Computed values

| Crystal | Symmetry | System | Method | Remark | Result |
|---|---|---|---|---|---|
| V2CrMn | P4/mmm | Sb-on-Cr substitution, substituted fraction x = 1/8 | PBEsol | - | DOS near E_F (about ±0.4 eV) 0.682 states/eV per atom |
| Sc2Pt3Sn (10-10) | P-3m1 | 4.0 Å thin film | r²SCAN | - | mean nearest-neighbor separation 2.639 Å; geometric slab thickness excluding atomic radii 2.803 Å; shortest interatomic distance d_min 2.510 Å |
| CsNdS2 (11-20) | R-3m | 4.2 Å thin film | r²SCAN+SOC | doubtful: it includes the strain energy of another functional's geometry | surface energy σ 0.46 J/m2 |
| Heusler TiPd2In (1 1 0) | - | 4.5 Å thin film | HSE06 | - | DOS near E_F (about ±0.2 eV) 0.626 states/eV per atom |
| TlSe-type KInS2 (1 0 0) | - | 15.4 Å thin film | r²SCAN+SOC | - | calculated smallest direct gap 2.838 eV |
| Ti2MoWGe4Si4 | C222 | - | PBEsol | - | DOS near E_F (about ±0.4 eV) 0.408 states/eV per atom; G_Hill 108.8 GPa; VRH Young's modulus 268.0 GPa; maximum phonon frequency at Γ (simulation cell) 395.5 1/cm; mixing enthalpy with respect to F222 TiWGe2Si2 and F222 TiMoGe2Si2 -0.268 meV/atom; ν_VRH 0.232 |
| Y2Sc2CdIn11 | Cm | dopants on mutually distant sites | r²SCAN | doubtful: the reference from which the result counts may be unsound | pairwise interaction energy ΔE_int (positive = repulsive) -0.096 eV |
| BiSeBr (bismuth selenide bromide) | P63mc | two-dimensional (2D) nanosheet, layer count 4 | r²SCAN+D3(BJ) | doubtful | E_vac − E_VBM 6.76 eV |